Cs2P4O11 (space group P21212) by hybrid DFT (HSE06) => calculated band gap E_g 6.60 eV